HF(aq) cleavage of Si-O in Si(CH₂CH₂CF₃)(OH)₂-OSiH₃, a model cluster for a low-k film or a monolayer of silane, 3 additional explicit water molecules, 1 M etchant, associative mechanism by B3LYP-D4/C-PCM (remark: this method missed its lab check) → ΔG(lower → upper point) at T = 25 °C using the barrier-determining pair from ωB97M-V 69.3 kJ/mol
alpha-aluminum oxide, C substitutional on O complexed with a Zr substitutional on Al (CO–ZrAl), charge +1, atom: C with 1 O at 1.71 Å, 3 Al at 1.97 to 2.03 Å and 1 Zr at 2.16 Å, part of the defect by PBEsol ΔSCF on r2SCAN geometries (remark: such values missed their lab check; less sure, as charge may have moved towards the hole) → C 1s core-level shift with respect to C_Al in the +1 charge state -7.69 eV
reconstructed clean m-HfO₂(001) surface, subsequently with O exchanged for 2 Cl (0.9 per nm²), recoil ejection of Cl from the surface, 6.837 eV Cl recoil perpendicular to and away from the surface, outermost site, 1 Cl–Hf surface bond, cell area 1.06 nm², 0 K, one run by r2SCAN molecular dynamics (remark: the fragment may still share charge with the slab where its flight was stopped) → vertical rise Δz of Cl at 8.82 fs 0.53 Å, vertical rise Δz of Cl at 18.62 fs 1.06 Å, vertical rise Δz of Cl at 27.73 fs 1.50 Å, vertical rise Δz of Cl at 39.95 fs 2.03 Å, vertical rise Δz of Cl at 53.72 fs 2.55 Å, vertical rise Δz of Cl at 69.08 fs 3.07 Å
a Si dangling bond (backed by two Si and one O) near the interface of HfO2 on Si(001), 0.4 Å into the Si from interface 1, the upper (001) face of Si against HfO2, total charge 0, reaction: Si-H + NH3 → Si-NH2 + H2 by r2SCAN+rVV10 + transition-state theory with a kT/h prefactor (remark: one path at one site in one model; the products have a lower arrangement; not checked against measurements) → log10(k_rev/s⁻¹) with zero-point energy correction at 125 °C -7.8, log10(k_rev/s⁻¹) with zero-point energy correction at 400 °C 0.9
ZnInGaO4 (R3m), Br on O's site, ordered model, (1 Ga + 3 Zn)-coordinated O site, charge +1, no free-carrier scattering, 1e20 defects/cm³, averaged over directions by PBEsol (partly with r2SCAN force constants) + T-matrix and Boltzmann transport (remark: the same calculation in r2SCAN missed its lab check on dopants that give free carriers; the defect's scattering is probably a little low; the real, disordered material conducts heat much less well; probably a little high, from the phonon mesh) → suppression of the phonon thermal conductivity at 300 K 23 %, additional thermal resistivity at 300 K 13 m K/kW
amorphous Ga-Zn oxide (Ga:Zn = 1:5), O atom (bonded to 4 Zn; 2.99 Å from the defect) at an O vacancy holding one H (charge -1; as H on metal; the missing O was bonded to 4 Zn; nearest metals Zn at 1.9 Å, Zn at 2.0 Å, Zn at 2.1 Å, Zn at 2.2 Å and Zn at 3.4 Å) by DFT (r2SCAN) (remark: not checked against measurements; a learned potential made the glass; it may ionize in a larger cell; metals trap two of the electrons, and in HSE06 such forms are almost never as stable as charge +1; without the cell's charged background, about 0.2 eV higher per unit of positive charge; with the core hole its sign may differ) → initial-state O 1s core-level shift (CLS) from the mean O binding energy in the defect-free film -0.15 eV, initial-state contribution to the O 1s binding energy shift, referenced to the same atom with no defect present 0.02 eV
the reaction Rh(EtCp)(cod)* → Rh(cyclo[CCH2CH2CHCHCH2CH2CH])(EtCp)* + H* on Rh(211) precovered with 1.1 (EtCp) per nm², 1.78 nm² cell, cod: 1,5-cyclooctadiene by r2SCAN+rVV10//rev-vdW-DF2 (remark: the same calculation in rev-vdW-DF2 missed its lab check on clean surfaces' barriers; an adsorbate's ring lies on the surface, and has nearly left its metal; DFT didn't follow the whole path; the slab's lower magnetic state isn't used) → activation energy from the adsorbed reactant 0.19 eV
the reaction CH2CH* → C2H2* + H* on Al-terminated Ni2Al3(10-11) by harmonic transition-state theory on optB88-vdW//rev-vdW-DF2 (remark: the same calculation in rev-vdW-DF2 missed its lab check on barriers) → decadic logarithm of the forward rate coefficient in s⁻¹ at 200 °C 7.5, decadic logarithm of the forward rate coefficient in s⁻¹ at 300 °C 8.5, decadic logarithm of the forward rate coefficient in s⁻¹ at 400 °C 9.2, log10(k_rev/s⁻¹) at 300 °C, per site at unit coverages 3.8
CH₃OH* → CH₃O* + H* on Cp-precovered Ru(10-15) (1.8 Cp/nm²), in-plane cell area 1.69 nm² by r2SCAN+rVV10//rev-vdW-DF2 (remark: not checked against measurements) → energy of reaction with all species adsorbed separately -1.05 eV
NH₃-assisted Si(NH₂)F₂-N(SiH₃)₂ + H2O reaction (aqueous Si–N cleavage, silicon nitride cluster model), 3 additional explicit water molecules, 1 M etchant, associative mechanism by ωB97M-V/SMD//B3LYP-D4 (remark: this method missed its lab check) → ΔG‡ of TS4 measured from the separated reactants (Si–O bond-forming step, 25 °C) 2.0 kJ/mol, Gibbs free energy of the fourth intermediate (adduct) relative to the separated reactants at 25 °C -19.7 kJ/mol, free-energy difference at 25 °C (fifth intermediate, an adduct, minus separated reactants) -35.4 kJ/mol, Gibbs free energy of TS6 relative to the free reactants at 25 °C (H transfer) -6.9 kJ/mol, INT6 adduct free energy at 25 °C referenced to infinitely separated reactants -19.6 kJ/mol, Gibbs energy of the seventh transition state relative to the separated reactants, Si-N breaks, 25 °C -11.1 kJ/mol
aqueous oxidation of the Si-H bond of SiH(CH3)2-H (a cluster model of hydrogen-rich SiC or SiCO) by peracetic acid, one-step oxidation pathway at c_etchant = 1 M, model with 3 additional explicit H₂O by ωB97M-V/SMD//B3LYP-D4 (remark: this method missed its lab check; the change with temperature is unreliable; B3LYP-D4 and ωB97M-V disagree, so the saddle may be misplaced; probably too high, as this functional overestimates saddles with a long O-O bond) → Δ‡G at 80 °C (greatest increase from the reactants or any preceding local minimum) 145.1 kJ/mol, log₁₀(k_TST/s⁻¹) per bond (80 °C, [etchant] = 1 M) -8.6
Ge-substituted GaSb (F-43m, Ga-site dopant fraction 6.25%, dopant concentration 1.1×10²¹ cm⁻³), r2SCAN+rVV10-optimized lattice of the undoped material, ordered uncharged dopants by DFT (r2SCAN) (remark: not checked against measurements; rough, as the carriers share unlike valleys) → calculated bandgap variation arising from impurity-induced lattice strain alone -0.067 eV
carbon (Fd-3m, No. 227), H_i at the Lomer dislocation, Burgers vector 1/2⟨110⟩, line along ⟨110⟩, glide plane (001), core structure: 5/7 ring, one defect per 10.1 Å of line by HSE06 on r2SCAN geometries (remark: not checked against measurements; the crystal between the cell's cores is strongly sheared) → lowest-formation-energy charge state in the dislocation core, EF at midgap 0.00 e, ground-state charge of the defect in bulk material away from the dislocation, EF at the middle of the band gap 0.00 e, ε(+1/0) − E_VBM,bulk at the core 0.65 eV, ε(0/-1) − E_VBM,bulk at the core 3.05 eV, Fermi level above the bulk VBM at which the defect in the bulk changes between charge states +1 and 0 1.55 eV, Fermi level above the bulk VBM at which the defect in the bulk changes between charge states 0 and -1 3.97 eV
4H-silicon carbide (P6₃mc, No. 186), B substitutional on C complexed with a Cl substitutional on C (BC–ClC), 4H polytype, charge 0, on the C site with 4 Si at 1.88 to 1.90 Å and the C site with 4 Si at 1.89 Å, atom: Si with 2 C at 1.83 to 1.84 Å, 1 B at 1.85 Å and 1 Cl at 2.30 Å, 1.9 Å from the defect by DFT (r2SCAN) → QTAIM atomic charge of Si in the ground state 2.48 e, change in Si Bader charge relative to the perfect crystal -0.25 e
zincite (zinc(II) oxide), Al substitutional on Zn (AlZn), charge +1, C3v symmetry, local vibrational mode: the 3rd highest of 5, mostly of atoms other than the defect's Al by PBEsol at r2SCAN's lattice (remark: its lab check passed, but had no case like this) → harmonic wavenumber 630 1/cm
amorphous In-Ga-Zn oxide (In:Ga:Zn = 1:1:2), In atom (bonded to 6 O; 3.74 Å from the defect) at an O vacancy holding two H (charge +2; as one H on metal and a hydroxyl; the missing O was bonded to 1 In, 1 Ga and 2 Zn; nearest metals Zn at 2.0 Å, Zn at 2.0 Å, In at 2.2 Å, Ga at 2.4 Å and Zn at 3.4 Å) by HSE06 on r2SCAN geometries (remark: such values missed their lab check, which had only other elements; a learned potential made the glass) → C_Q(¹¹⁵In) 177 MHz
silicon (Fd-3m, No. 227), Ag dopant at an Si lattice site, 1/2⟨110⟩{001} Lomer edge dislocation,, Burgers vector 1/2⟨110⟩, line along ⟨110⟩, glide plane (001), core structure: 5/7 ring, one defect per 15.4 Å of line by DFT (r2SCAN) (remark: the crystal between the cell's cores is strongly sheared) → distance between Ag and its closest neighboring atom at the core, charge -1 2.53 Å, Löwdin Q(Ag), core site, charge state -1 0.67 e, distance from the dislocation core center to the most stable site, q = -1 2.9 Å, excess Voronoi cell volume in the defect-free core at its preferred segregation site (charge state -1) 20.7 %
reaction Co(CO)₂(NO)(OH₂)(g) + e⁻ → Co(CO)(NO)(OH₂)⁺(g) + CO(g) + 2e⁻ by CCSD(T)//ωB97X-D3(BJ) (remark: not checked against measurements; some of this molecule's thresholds have a large triples correction) → reaction threshold energy from thermochemistry at 0 K 8.10 eV
tantalum metal (P4₂/mnm, No. 136), S interstitial (Sᵢ), 1 bar S₂ atmosphere, in the absence of compound formation by r2SCAN+rVV10 on rescaled r2SCAN geometries (remark: not checked against measurements; beyond the dilute limit, so only a formal value) → common logarithm of the equilibrium S-to-host atom ratio in solid solution at 100 °C 12.8, common logarithm of the equilibrium S-to-host atom ratio in solid solution at 400 °C 4.6, common logarithm of the equilibrium S-to-host atom ratio in solid solution at 800 °C 0.8
α-quartz SiO₂(0001) with a silanol number of 9.7 OH/nm² (all geminal), etch step (*O)SiF3 + H(g) → *O• + SiHF3(g) (H• breaking the last Si-O back bond, from the Si side; once the site has reacted with 1 HF), simulation cell of 1.44 nm² by r2SCAN+rVV10 (remark: charges from the smooth valence density) → atoms-in-molecules charge on the reacting oxygen atom in the transition structure -0.97 e, atoms-in-molecules charge on the reacting silicon atom in the transition structure 3.13 e, atoms-in-molecules charge on the reacting hydrogen atom in the transition structure -0.59 e
c-boron phosphide, F substitutional on P (FP), q = -1, S = 1/2, F relaxed off-site, no electron-phonon scattering, defect density 1e20 cm⁻³ by r2SCAN + T-matrix and Boltzmann transport (remark: this method missed its lab check on dopants that give free carriers; leaves out scattering by the defect's spin or reorientation) → mean phonon-defect scattering rate τ⁻¹ at 1.5 THz from the force-constant perturbation VK alone 0.20 ns⁻¹, mean phonon-defect scattering rate τ⁻¹ at 2 THz from the force-constant perturbation VK alone 0.69 ns⁻¹, mean phonon-defect scattering rate τ⁻¹ at 3 THz from the force-constant perturbation VK alone 6.1 ns⁻¹, mean phonon-defect scattering rate τ⁻¹ at 4 THz from the force-constant perturbation VK alone 240 ns⁻¹, mean phonon-defect scattering rate τ⁻¹ at 6 THz from the force-constant perturbation VK alone 130 ns⁻¹, mean phonon-defect scattering rate τ⁻¹ at 8 THz from the force-constant perturbation VK alone 130 ns⁻¹
one S atom on free-standing graphene with a four-atom hole (one C and its three neighbours) by RPBE-D3(0) on r2SCAN+rVV10 geometries (remark: barely checked against measurements) → binding energy at the most stable site (relative to the free atom, positive if bound) 4.14 eV, energy of the deepest site relative to adsorption on the pristine sheet -3.53 eV
TiSi₂O₆ with an amorphous structure, reaction Si-O + NH3 → Si-NH2 + H-O of one molecule with one Si-O bond, single site chosen for a low-energy product: bond length 1.61 Å, Si under attack bound to 4 O, departing O bound to 1 Si and 1 Ti with a bond angle of 159° by r2SCAN on r2SCAN+rVV10 geometries (remark: barely checked against measurements; a learned potential made the glass; other bonds change too; probably about 0.2 eV too low, to judge by coupled cluster on molecules; the search is unsure in glasses with a metal; the highest of 3 saddles) → E_act with respect to the molecule's most favorable state next to the bond 0.64 eV
unsaturated bond on a Ge atom bonded to three other Ge atoms, close to the interface of GeO₂ on Ge(111), 0.9 Å into the Ge from interface 2, total charge 0, reaction: Ge• + H2 → Ge-H + H by r2SCAN+rVV10 (remark: one path at one site in one model; not checked against measurements) → E(separated products) − E(separated reactants) 1.51 eV
the aqueous cleavage of the Ti-N bond of TiF3-NH2 (a cluster model of the oxidised surface of a nitride of Ti) by HF2⁻, 3 further explicit waters, etchant at 1 mol/L, an alternative to the lowest path found, a path on which the metal first binds the new group by ωB97M-V/C-PCM//B3LYP-D4 (remark: this method missed its lab check; the metal has fewer neighbors than in many solids, so may react far more easily than its film; the metal may hold too few waters; ωB97M-V's barriers on metals are below measured ones) → Δ‡G at 25 °C (greatest increase from the reactants or any preceding local minimum) 57.1 kJ/mol
I-doped ZnSe (F-43m, 6.9×10²⁰ cm⁻³, 3.12% of Se sites substituted), non-SOC calculation, ordered array of neutral impurities, host at its undoped r2SCAN lattice constants by HSE06 on r2SCAN geometries (remark: not checked against measurements) → εF − εc for rigid undoped-host bands at matched electron concentration 1.194 eV, rigid-band density of states at the Fermi level of the undoped host at the same electron concentration 1.7e+21 per eV per cm³
pristine p(2×2)-reconstructed Ge(100) with buckled dimers, C atom (in C4H10AlO; bonded to 3 H and Al) of the adsorbed product of the step AlMe2(OiPr) → AlMe(OiPr)* + Me*, adsorbed at an areal density of 0.78/nm² by r2SCAN ΔSCF on r2SCAN+rVV10 geometries (remark: its lab check passed, but had no case like this; the product may have lower forms) → C 1s core ionization energy (relative to the vacuum level of the surface with no adsorbate, calibrated using one experimental peak) 288.59 eV
atomic I adsorbed on Al-terminated D023-ZrAl3(110) by r2SCAN+rVV10//rev-vdW-DF2 (remark: the same calculation in rev-vdW-DF2 missed its lab check on binding energies) → free energy of adsorption with harmonic vibrational contributions at 200 °C and 10 Pa -2.18 eV, free energy of adsorption with harmonic vibrational contributions at 300 °C and 10 Pa -1.97 eV, free energy of adsorption with harmonic vibrational contributions at 400 °C and 10 Pa -1.77 eV
reaction MoHCp(CO)3* + H* → MoCp(CO)3* + H2* on Mo(110) precovered with 11.4 H per nm², in-plane cell area 1.75 nm² by rev-vdW-DF2 (remark: this method missed its lab check on clean surfaces' barriers; it may split as it lands; the barrier may be far too high, as the path may not begin at the reactant's lowest pose; only an estimate, as no saddle converged) → activation barrier with respect to the separately adsorbed reactants 0.88 eV
*MoO₂Br₂ → *MoOBr₂ + *O on Mo₅Si₃(110) (Si-terminated) by rev-vdW-DF2 (remark: this method missed its lab check; it probably has a faster way to split) → activation energy from the adsorbed reactant 0.40 eV, transition-state energy relative to the gas-phase reactant -2.55 eV
amorphous In-Ga-Zn oxide (In:Ga:Zn = 1:4:1), O atom (bonded to 2 Ga and 1 Zn at 1.80 to 1.98 Å), defect-free, quenched sample 3 by HSE06 on r2SCAN geometries (remark: such values missed their lab check; a learned potential made the glass) → NQCC C_Q for ¹⁷O -5.04 MHz
aqueous conversion of [Co(C7H6N2)(OH)(H2O)3]⁺ (trigonal bipyramidal, quartet, ligand bound by 1 ring N, protonated at ring N) to [Co(C7H6N2)(OH)(H2O)2]⁺ (tetrahedral, quartet, ligand bound by 1 ring N, protonated at ring N), balanced by liquid water; ligand, in any protonation state: benzimidazole by ωB97M-V/SMD//B3LYP-D4 with no outer waters (remark: not checked against measurements) → change in standard Gibbs free energy at 25 °C 2.7 kJ/mol